DFT results

We ran DFT-PBEsol on the band of the scissor of NH2 bonded to Si (one mode per cell) at the reacting site after the step NH3(g) → NH2* + H* (at two bonded surface atoms (bare Si and bare Si)) on Si(110) covered with hydrogen except at the reacting site (1.3 nm² per periodic cell) (remark: the product may have lower forms) and found that its harm. freq. is 1496 1/cm.
When the band of the C-C stretch of CH3 bonded to C (mixed with the rock of CH3 bonded to C; 2 modes per cell) at the reacting site after the step O-H* + Mo(NtBu)2(NMe2)2 → O-Mo(NtBu)2(NMe2)* + HNMe2 on α-cristobalite SiO$_{2}$(101) surface with 4.9 single silanol groups per nm² (1.6 nm² per periodic cell) is calculated with rev-vdW-DF2 (remark: such values missed their lab check in r2SCAN+rVV10; the product may have lower forms), the harmonic vibrational frequency (intensity-weighted average) is 791 1/cm.